Computed values

| Formula | Symmetry | Functional | Real part of the dielectric function at 633 nm | Imaginary part of the dielectric function at 633 nm |
|---|---|---|---|---|
| In3O3N | Ima2, No. 46 | r2SCAN meta-GGA | 5.4 | 0.90 |
| Ca2NiAu3Al4 | P-4m2, No. 115 | r2SCAN meta-GGA | -8.8 | 14 |